Calculated properties

crystal  symmetry  theory  result
Ir2Al5  Cccm, no. 66  DFT (r2SCAN)  EFG tensor eigenvalue V_zz for Ir -9.58 ×10²¹ V/m²; (V_xx − V_yy)/V_zz at the Ir site 0.77; unsigned quadrupole coupling constant (QCC) of Ir 189 MHz; max. NQR freq. (Ir) 103 MHz
Zr5PtZn4  P4/mmm, no. 123  DFT (r2SCAN)  EFG tensor eigenvalue V_zz for Pt -18.1 ×10²¹ V/m²; (V_xx − V_yy)/V_zz at the Pt site 0.00